Q: What does a collision-limit estimate on CCSD(T)//PBE0-D3(BJ) give for the gas-phase reaction InCl2(NHtBu) → InCl2 + NHtBu (remark: not checked against measurements)?
A: The log10 of an upper bound on the high-pressure rate constant in s⁻¹ (200 °C) is -10.5, the log10 of an upper bound on the high-pressure rate constant in s⁻¹ (300 °C) is -5.2 and the log10 of an upper bound on the high-pressure rate constant in s⁻¹ (400 °C) is -1.5.

Task: estimate the a collision-limit estimate on ωB97M-V//PBE0-D3(BJ) result for the gas-phase reaction TiH4 → TiH3 + H (remark: not checked against measurements).
Answer: log10 of an upper bound on the high-pressure rate constant in s⁻¹ (200 °C) -7.7, log10 of an upper bound on the high-pressure rate constant in s⁻¹ (300 °C) -3.3 and log10 of an upper bound on the high-pressure rate constant in s⁻¹ (400 °C) -0.3

Q: What does a collision-limit estimate on PBE0-D3(BJ) give for the gas-phase reaction GeCl2(NH2)2 → GeCl2(NH2) + NH2 (remark: not checked against measurements)?
A: The log10 of an upper bound on the high-pressure rate constant in s⁻¹ (200 °C) is -19.0, the log10 of an upper bound on the high-pressure rate constant in s⁻¹ (300 °C) is -12.5 and the log10 of an upper bound on the high-pressure rate constant in s⁻¹ (400 °C) is -7.9.

Q: What does a collision-limit estimate on r2SCAN-D4//PBE0-D3(BJ) give for the gas-phase reaction GaH2Et → GaHEt + H (remark: not checked against measurements)?
A: The log10 of an upper bound on the high-pressure rate constant in s⁻¹ (200 °C) is -19.3, the log10 of an upper bound on the high-pressure rate constant in s⁻¹ (300 °C) is -13.0 and the log10 of an upper bound on the high-pressure rate constant in s⁻¹ (400 °C) is -8.5.

Q: What does a collision-limit estimate on ωB97M(2)//PBE0-D3(BJ) give for the gas-phase reaction InBr3(OMe2) → InBr3 + Me2O (remark: not checked against measurements)?
A: The log10 of an upper bound on the high-pressure rate constant in s⁻¹ (200 °C) is 7.3, the log10 of an upper bound on the high-pressure rate constant in s⁻¹ (300 °C) is 9.1 and the log10 of an upper bound on the high-pressure rate constant in s⁻¹ (400 °C) is 10.4.

Task: estimate the a collision-limit estimate on ωB97M(2)//PBE0-D3(BJ) result for the gas-phase reaction SnCl3(OEt) → SnCl2(OEt) + Cl (remark: not checked against measurements).
Answer: log10 of an upper bound on the high-pressure rate constant in s⁻¹ (200 °C) -22.0, log10 of an upper bound on the high-pressure rate constant in s⁻¹ (300 °C) -15.2 and log10 of an upper bound on the high-pressure rate constant in s⁻¹ (400 °C) -10.4

Task: estimate the a collision-limit estimate on ωB97M-V//PBE0-D3(BJ) result for the gas-phase reaction Sn(NH2)(NMe2)3 → Sn(NH2)(NMe2)2 + NMe2 (remark: not checked against measurements).
Answer: log10 of an upper bound on the high-pressure rate constant in s⁻¹ (200 °C) -6.2, log10 of an upper bound on the high-pressure rate constant in s⁻¹ (300 °C) -1.6 and log10 of an upper bound on the high-pressure rate constant in s⁻¹ (400 °C) 1.7

Task: estimate the a collision-limit estimate on r2SCAN-D4//PBE0-D3(BJ) result for the gas-phase reaction WF5(OtBu) → WF5 + OtBu (remark: not checked against measurements).
Answer: log10 of an upper bound on the high-pressure rate constant in s⁻¹ (200 °C) -25.3, log10 of an upper bound on the high-pressure rate constant in s⁻¹ (300 °C) -17.4 and log10 of an upper bound on the high-pressure rate constant in s⁻¹ (400 °C) -11.8

Task: estimate the a collision-limit estimate on ωB97M-V//PBE0-D3(BJ) result for the gas-phase reaction PMe2(OEt) → PMe2 + OEt (remark: not checked against measurements).
Answer: log10 of an upper bound on the high-pressure rate constant in s⁻¹ (200 °C) -19.1, log10 of an upper bound on the high-pressure rate constant in s⁻¹ (300 °C) -12.3 and log10 of an upper bound on the high-pressure rate constant in s⁻¹ (400 °C) -7.5

Task: estimate the a collision-limit estimate on CCSD(T)//PBE0-D3(BJ) result for the gas-phase reaction B(CH2Ph)Cl2 → BCl2 + CH2Ph (remark: not checked against measurements).
Answer: log10 of an upper bound on the high-pressure rate constant in s⁻¹ (200 °C) -22.7, log10 of an upper bound on the high-pressure rate constant in s⁻¹ (300 °C) -15.3 and log10 of an upper bound on the high-pressure rate constant in s⁻¹ (400 °C) -10.1

Q: What does a collision-limit estimate on ωB97M-V//PBE0-D3(BJ) give for the gas-phase reaction Si(nPr)F3 → SiF3 + nPr (remark: not checked against measurements)?
A: The log10 of an upper bound on the high-pressure rate constant in s⁻¹ (200 °C) is -26.2, the log10 of an upper bound on the high-pressure rate constant in s⁻¹ (300 °C) is -18.1 and the log10 of an upper bound on the high-pressure rate constant in s⁻¹ (400 °C) is -12.5.

Q: What does a collision-limit estimate on ωB97M(2)//PBE0-D3(BJ) give for the gas-phase reaction TiF(OMe)3 → Ti(OMe)3 + F (remark: not checked against measurements)?
A: The log10 of an upper bound on the high-pressure rate constant in s⁻¹ (200 °C) is -43.0, the log10 of an upper bound on the high-pressure rate constant in s⁻¹ (300 °C) is -32.2 and the log10 of an upper bound on the high-pressure rate constant in s⁻¹ (400 °C) is -24.5.

Task: estimate the a collision-limit estimate on PBE0-D3(BJ) result for the gas-phase reaction [ZnCl(NMe2)]2 → 2 ZnCl(NMe2) (remark: not checked against measurements).
Answer: log10 of an upper bound on the high-pressure rate constant in s⁻¹ (200 °C) 0.8, log10 of an upper bound on the high-pressure rate constant in s⁻¹ (300 °C) 4.1 and log10 of an upper bound on the high-pressure rate constant in s⁻¹ (400 °C) 6.4

Q: What does a collision-limit estimate on ωB97M-V//PBE0-D3(BJ) give for the gas-phase reaction MgI2 → MgI + I (remark: not checked against measurements)?
A: The log10 of an upper bound on the high-pressure rate constant in s⁻¹ (200 °C) is -19.0, the log10 of an upper bound on the high-pressure rate constant in s⁻¹ (300 °C) is -12.8 and the log10 of an upper bound on the high-pressure rate constant in s⁻¹ (400 °C) is -8.4.

Q: What does a collision-limit estimate on PBE0-D3(BJ) give for the gas-phase reaction [CdH2]2 → 2 CdH2 (remark: not checked against measurements; the dimer is a loose pair)?
A: The log10 of an upper bound on the high-pressure rate constant in s⁻¹ (200 °C) is 11.5, the log10 of an upper bound on the high-pressure rate constant in s⁻¹ (300 °C) is 12.1 and the log10 of an upper bound on the high-pressure rate constant in s⁻¹ (400 °C) is 12.4.

Task: estimate the a collision-limit estimate on r2SCAN-D4//PBE0-D3(BJ) result for the gas-phase reaction TaCl2(NH2)3 → TaCl2(NH2)2 + NH2 (remark: not checked against measurements).
Answer: log10 of an upper bound on the high-pressure rate constant in s⁻¹ (200 °C) -19.0, log10 of an upper bound on the high-pressure rate constant in s⁻¹ (300 °C) -12.4 and log10 of an upper bound on the high-pressure rate constant in s⁻¹ (400 °C) -7.8

Task: estimate the a collision-limit estimate on ωB97M(2)//PBE0-D3(BJ) result for the gas-phase reaction Co(hfac)3 → Co(hfac)2 + hfac (hfac: hexafluoroacetylacetonato) (remark: not checked against measurements; the functionals disagree widely).
Answer: log10 of an upper bound on the high-pressure rate constant in s⁻¹ (200 °C) -6.3, log10 of an upper bound on the high-pressure rate constant in s⁻¹ (300 °C) -1.0 and log10 of an upper bound on the high-pressure rate constant in s⁻¹ (400 °C) 2.7

Q: What does a collision-limit estimate on r2SCAN-D4//PBE0-D3(BJ) give for the gas-phase reaction SiMe3F → SiMe2F + Me (remark: not checked against measurements)?
A: The log10 of an upper bound on the high-pressure rate constant in s⁻¹ (200 °C) is -21.6, the log10 of an upper bound on the high-pressure rate constant in s⁻¹ (300 °C) is -14.6 and the log10 of an upper bound on the high-pressure rate constant in s⁻¹ (400 °C) is -9.6.

Task: estimate the a collision-limit estimate on ωB97M-V//PBE0-D3(BJ) result for the gas-phase reaction In(dmamp) → In + dmamp (dmamp: 1-dimethylamino-2-methyl-2-propoxo) (remark: not checked against measurements; spin-orbit coupling is treated only roughly).
Answer: log10 of an upper bound on the high-pressure rate constant in s⁻¹ (200 °C) -23.4, log10 of an upper bound on the high-pressure rate constant in s⁻¹ (300 °C) -16.3 and log10 of an upper bound on the high-pressure rate constant in s⁻¹ (400 °C) -11.3

Q: What does a collision-limit estimate on CCSD(T)//PBE0-D3(BJ) give for the gas-phase reaction TaMe → Ta + Me (remark: not checked against measurements; spin-orbit coupling is treated only roughly)?
A: The log10 of an upper bound on the high-pressure rate constant in s⁻¹ (200 °C) is -7.3, the log10 of an upper bound on the high-pressure rate constant in s⁻¹ (300 °C) is -3.4 and the log10 of an upper bound on the high-pressure rate constant in s⁻¹ (400 °C) is -0.6.

Task: estimate the a collision-limit estimate on ωB97M(2)//PBE0-D3(BJ) result for the gas-phase reaction RuF → Ru + F (remark: not checked against measurements; spin-orbit coupling is treated only roughly).
Answer: log10 of an upper bound on the high-pressure rate constant in s⁻¹ (200 °C) -29.4, log10 of an upper bound on the high-pressure rate constant in s⁻¹ (300 °C) -21.6 and log10 of an upper bound on the high-pressure rate constant in s⁻¹ (400 °C) -16.1

Task: estimate the a collision-limit estimate on CCSD(T)//PBE0-D3(BJ) result for the gas-phase reaction AlH2(OEt) → AlH2 + OEt (remark: not checked against measurements).
Answer: log10 of an upper bound on the high-pressure rate constant in s⁻¹ (200 °C) -35.4, log10 of an upper bound on the high-pressure rate constant in s⁻¹ (300 °C) -26.0 and log10 of an upper bound on the high-pressure rate constant in s⁻¹ (400 °C) -19.4

Task: estimate the a collision-limit estimate on ωB97M-V//PBE0-D3(BJ) result for the gas-phase reaction PtBr → Pt + Br (remark: not checked against measurements; spin-orbit coupling is treated only roughly; a ground state's spin is unsure; the program warned about an electronic state).
Answer: log10 of an upper bound on the high-pressure rate constant in s⁻¹ (200 °C) -12.6, log10 of an upper bound on the high-pressure rate constant in s⁻¹ (300 °C) -7.8 and log10 of an upper bound on the high-pressure rate constant in s⁻¹ (400 °C) -4.5

Task: estimate the a collision-limit estimate on CCSD(T)//PBE0-D3(BJ) result for the gas-phase reaction SnCl3(OMe) → SnCl3 + OMe (remark: not checked against measurements).
Answer: log10 of an upper bound on the high-pressure rate constant in s⁻¹ (200 °C) -15.6, log10 of an upper bound on the high-pressure rate constant in s⁻¹ (300 °C) -9.7 and log10 of an upper bound on the high-pressure rate constant in s⁻¹ (400 °C) -5.5

Q: What does a collision-limit estimate on CCSD(T)//PBE0-D3(BJ) give for the gas-phase reaction AgCl(NH3) → AgCl + NH3 (remark: not checked against measurements)?
A: The log10 of an upper bound on the high-pressure rate constant in s⁻¹ (200 °C) is 2.9, the log10 of an upper bound on the high-pressure rate constant in s⁻¹ (300 °C) is 5.4 and the log10 of an upper bound on the high-pressure rate constant in s⁻¹ (400 °C) is 7.1.

Q: What does a collision-limit estimate on r2SCAN-D4//PBE0-D3(BJ) give for the gas-phase reaction SiH2Cl2 → SiHCl2 + H (remark: not checked against measurements)?
A: The log10 of an upper bound on the high-pressure rate constant in s⁻¹ (200 °C) is -22.9, the log10 of an upper bound on the high-pressure rate constant in s⁻¹ (300 °C) is -15.9 and the log10 of an upper bound on the high-pressure rate constant in s⁻¹ (400 °C) is -11.0.

Task: estimate the a collision-limit estimate on CCSD(T)//PBE0-D3(BJ) result for the gas-phase reaction Mo(CO)5(CNMe) → Mo(CO)5 + CNMe (CNMe: methyl isocyanide) (remark: not checked against measurements).
Answer: log10 of an upper bound on the high-pressure rate constant in s⁻¹ (200 °C) -1.8, log10 of an upper bound on the high-pressure rate constant in s⁻¹ (300 °C) 1.7 and log10 of an upper bound on the high-pressure rate constant in s⁻¹ (400 °C) 4.2

Q: What does a collision-limit estimate on r2SCAN-D4//PBE0-D3(BJ) give for the gas-phase reaction Zr(OMe)4(OMe2) → Zr(OMe)4 + Me2O (remark: not checked against measurements; at the collision or kT/h limit)?
A: The log10 of an upper bound on the high-pressure rate constant in s⁻¹ (300 °C) is 13.1.

Task: estimate the a collision-limit estimate on PBE0-D3(BJ) result for the gas-phase reaction [LiF]2 → 2 LiF (remark: not checked against measurements).
Answer: log10 of an upper bound on the high-pressure rate constant in s⁻¹ (200 °C) -10.9, log10 of an upper bound on the high-pressure rate constant in s⁻¹ (300 °C) -6.1 and log10 of an upper bound on the high-pressure rate constant in s⁻¹ (400 °C) -2.7

Task: estimate the a collision-limit estimate on r2SCAN-D4//PBE0-D3(BJ) result for the gas-phase reaction SbCl2(OtBu) → SbCl2 + OtBu (remark: not checked against measurements).
Answer: log10 of an upper bound on the high-pressure rate constant in s⁻¹ (200 °C) -12.1, log10 of an upper bound on the high-pressure rate constant in s⁻¹ (300 °C) -6.6 and log10 of an upper bound on the high-pressure rate constant in s⁻¹ (400 °C) -2.7

Task: estimate the a collision-limit estimate on ωB97M(2)//PBE0-D3(BJ) result for the gas-phase reaction AuCl(PH3) → AuCl + PH3 (remark: not checked against measurements).
Answer: log10 of an upper bound on the high-pressure rate constant in s⁻¹ (200 °C) -8.3, log10 of an upper bound on the high-pressure rate constant in s⁻¹ (300 °C) -3.8 and log10 of an upper bound on the high-pressure rate constant in s⁻¹ (400 °C) -0.6

Task: estimate the a collision-limit estimate on CCSD(T)//PBE0-D3(BJ) result for the gas-phase reaction PbH → Pb + H (remark: not checked against measurements; spin-orbit coupling is treated only roughly).
Answer: log10 of an upper bound on the high-pressure rate constant in s⁻¹ (200 °C) -5.5, log10 of an upper bound on the high-pressure rate constant in s⁻¹ (300 °C) -2.0 and log10 of an upper bound on the high-pressure rate constant in s⁻¹ (400 °C) 0.4